Computed values

formula	symmetry	case	theory	remark	result
monoclinic zirconia	-	Y(Zr)-Ge(Zr) pair, charge -1, atom: Y with 7 O at 2.17 to 2.40 Å, part of the defect	PBEsol ΔSCF on r2SCAN geometries	such values missed their lab check, which had only other elements	core-level Y 3d binding-energy shift (relative to Y on Zr's site at charge -1) 0.29 eV
gaseous PtCl	-	name: platinum monochloride	binary-encounter-Bethe (BEB) theory on G0W0 levels//ωB97X-D3(BJ)	not checked against measurements	electron-impact ionization rate coefficient (Maxwellian electrons, kT = 2 eV) 4.9e-16 m³/s; electron-impact ionization rate coefficient (Maxwellian electrons, kT = 3 eV) 3.6e-15 m³/s; electron-impact ionization rate coefficient (Maxwellian electrons, kT = 5 eV) 2e-14 m³/s; electron-impact ionization rate coefficient (Maxwellian electrons, kT = 10 eV) 9.2e-14 m³/s
gas-phase reaction Hf(CH3)2Cp2 + cyclo[OSiH2OSiH2OSiH2OSiH2] → Hf(OSiH2OSiH2OSiH2OSiH2(cyclo[CHCHCHCHCH]))(CH3)2Cp	-	second reactant: a molecular model of a siloxane ring of four Si; surface modeled: silica	ωB97X-D3(BJ)	-	Hf-C distance (broken bond, in the product) 5.12 Å; Hf-C Mayer bond order (broken bond, in the product) 0.00; Hf-O distance (new bond in the product) 1.96 Å; Hf-O Mayer bond order (new bond in the product) 0.93; Si-C distance (new bond in the product) 1.89 Å; Si-C Mayer bond order (new bond in the product) 0.93
hydroxylated α-cristobalite SiO2(101) with 4.9 single silanols per nm²	-	reaction O-Fe(iPr-amd)* + NH3 → O-Fe(NH2)* + HiPr-amd (co-reactant's ligand exchange; following O-H* + Fe(iPr-amd)2 → O-Fe(iPr-amd)* + HiPr-amd; the grafted Fe is bonded to one O and one OH of the surface; iPr-amd = N,N'-diisopropylacetamidinato), A = 1.63 nm² per surface cell	transition-state theory on rev-vdW-DF2//r2SCAN+rVV10	r2SCAN+rVV10 missed its lab check on barriers; the products lie above the transition state	log10 of the rate constant of crossing the barrier in s⁻¹ (from the adsorbed state, 300 °C) 6.7; log10 of the rate constant of crossing the barrier in s⁻¹ (from the adsorbed state, 400 °C) 7.5
4H-silicon carbide	-	vanadium dopant on a Si site, 4H polytype, charge -1, spin 1, on the quasi-cubic site of Si, about C3v symmetry, nucleus: Si with 4 C at 1.88 to 1.90 Å, 4.39 Å from the atom with the most spin, mean of 3 alike	DD-PBE0 on HSE06 geometries	-	net spin on the atom (in its Voronoi cell) 0.000 electrons
HfO2	Pca21	La on Hf's site next to Ta on Hf's site, charge +1, spin 1/2, about C1 symmetry	PBEsol on HSE06 geometries	a lower, rearranged state exists; the electron may be partly the host's own	net spin on all the Hf atoms -0.01 electrons; net spin on all the La atoms 0.04 electrons; net spin on all the O atoms 0.98 electrons; net spin on all the Ta atoms 0.00 electrons
α-AlF3(01-12) + 1 AlF3	-	reaction Al* + 3 F* + 3 NH3(g) → Al(NH2)3(g) + 3 HF(g) at the added Al atom (originally bonded to 5 F), surface area of 1.92 nm² per cell	RPBE//r2SCAN+rVV10	r2SCAN+rVV10 missed its lab check on which materials etch	overall reaction energy per atom removed 4.83 eV
β-Ga2O3	C2/m	Be on Ga's site next to F on O's site, charge +1, spin 1/2, on the Ga site with 4 O at a mean 1.84 Å and the O site with 3 Ga at a mean 1.91 Å, about C1 symmetry, nucleus: Ga with 4 O at 1.82 to 1.87 Å, 3.38 Å from the atom with the most spin	r2SCAN on HSE06 geometries	-	quadrupole coupling eQVzz/h of ⁶⁹Ga 20.7 MHz; net spin on the atom (in its Voronoi cell) -0.002 electrons
HfZrO4	Pc	N on O's site next to Sc on Hf's site, polar orthorhombic phase, Hf and Zr in alternate (001) planes, charge +3, spin 1/2, on the O site with 2 Hf and 1 Zr at a mean 2.11 Å, about C1 symmetry, nucleus: O with 1 N at 1.35 Å, 1 Sc at 2.25 Å and 2 Zr at 2.31 to 2.45 Å, 1.35 Å from the atom with the most spin	HSE06 hybrid DFT	-	principal ¹⁷O hyperfine value (smallest in size) 7.62 MHz; principal ¹⁷O hyperfine value (middle in size) 9.83 MHz; principal ¹⁷O hyperfine value (largest in size) -71.6 MHz; core-polarization part of the isotropic ¹⁷O hyperfine coupling 19.9 MHz
bilayer of boron phosphide on MoSSe (Se-Mo-S from the bottom) in AbA Bc stacking	-	sites labeled bottom to top, uppercase for anions and lowercase for cations, strained to the same lattice parameter	optB86b-vdW	not checked against measurements	valence band maximum relative to the vacuum above -5.314 eV; conduction band minimum relative to the vacuum above -4.474 eV
Si• dangling bond, back-bonded to C, C and O, near the SiO2/3C-SiC(001) interface	-	0.7 Å into the 3C-SiC from interface 1, total charge 0, reaction: Si• + H2 → Si-H + H	RPBE + transition-state theory with a kT/h prefactor	one path at one site in one model; the same calculation in HSE06 missed its lab check	log10 of the zero-point-corrected forward rate per second (at 125 °C) 3.5; log10 of the zero-point-corrected forward rate per second (at 400 °C) 7.5
a bilayer of PtSSe (S-Pt-Se from the bottom) in AbC CbA stacking	-	sites lettered from the bottom, anions in capitals	rev-vdW-DF2	not checked against measurements	electrostatic potential step (vacuum above minus below) 1292.7 mV